compound	space group	functional	remark	result
Cu3NiV4O14	#1	HSEsol	-	hole conductivity effective mass (directional harmonic mean) 1.889 m_0; highest spin moment of any atom 1.713 μB; formation energy referenced to the C2/c phases of Cu2V2O7 and Ni2V2O7 0.904 meV per atom
AlInB8P6Sb4	#6	r²SCAN+rVV10	-	hole conductivity effective mass (directional harmonic mean) 0.288 m_0; median ħω of optical transitions 5.068 eV; formation energy referenced to the R3m phases of InB4P3Sb2 and AlB4P3Sb2 -2.643 meV per atom
Lu6IrO12	#148	HISS	-	hole conductivity effective mass (directional harmonic mean) 2.127 m_0; highest spin moment of any atom 1.594 μB
Cs2SnBr4I2	#139	GAM	doubtful	hole conductivity effective mass (directional harmonic mean) 1.130 m_0
AlGa3O4	#5	HSE06 hybrid DFT	doubtful	hole conductivity effective mass (directional harmonic mean) 0.710 m_0
Ca2NbN3	#15	HSE06 hybrid DFT	-	hole conductivity effective mass (directional harmonic mean) 0.559 m_0
MgPb3SnS5	#160	SCAN	-	hole conductivity effective mass (directional harmonic mean) 0.182 m_0
NbPo2H	#160	r²SCAN+D3(BJ)	-	hole conductivity effective mass (directional harmonic mean) 0.366 m_0
MgZn2SSe2	#119	r2SCAN meta-GGA	-	hole conductivity effective mass (directional harmonic mean) 0.412 m_0
BeMg2SeS2	#8	r2SCAN meta-GGA	-	hole conductivity effective mass (directional harmonic mean) 0.690 m_0
InGaAl8As8Sb2	C2	r2SCAN meta-GGA	doubtful	hole conductivity effective mass (directional harmonic mean) 0.368 m_0
CsRbAg6Te4	C2/m	rev-vdW-DF2	-	hole conductivity effective mass (directional harmonic mean) 0.546 m_0
Na5LiO6	#155	OFR2	-	hole conductivity effective mass (directional harmonic mean) 2.886 m_0
BaAlSnH	P3m1	r2SCAN meta-GGA	-	hole conductivity effective mass (directional harmonic mean) 0.219 m_0
Bi3PS3	#11	r2SCAN meta-GGA	doubtful	hole conductivity effective mass (directional harmonic mean) 0.121 m_0
Tl2LiAgI2Cl2	Pmm2	vdW-DF-C09	-	hole conductivity effective mass (directional harmonic mean) 0.518 m_0
K2TlPO4	#44	SCAN+rVV10	doubtful	hole conductivity effective mass (directional harmonic mean) 1.407 m_0
Ca2ScIn3O8	#8	r2SCAN meta-GGA	doubtful	hole conductivity effective mass (directional harmonic mean) 2.386 m_0
La2ScInO6	#14	DFT (PBEsol)	doubtful	hole conductivity effective mass (directional harmonic mean) 1.406 m_0
Cs2GeCl5I	#107	HSE06 hybrid DFT	-	hole conductivity effective mass (directional harmonic mean) 1.244 m_0
Cs4HgP2	#166	DFT (PBEsol)	-	hole conductivity effective mass (directional harmonic mean) 1.055 m_0; Voigt–Reuss–Hill shear modulus 6.46 GPa; Young's modulus (Voigt–Reuss–Hill average) 16.85 GPa; elastic stiffness c11 24.21 GPa; elastic stiffness c12 10.07 GPa
Ga3Al2P4Sb	#44	r²SCAN+rVV10	doubtful	hole conductivity effective mass (directional harmonic mean) 0.380 m_0
Sr2AuN	#166	rev-vdW-DF2	doubtful	hole conductivity effective mass (directional harmonic mean) 1.355 m_0
GeAsF5	P1	SCAN	doubtful	hole conductivity effective mass (directional harmonic mean) 2.565 m_0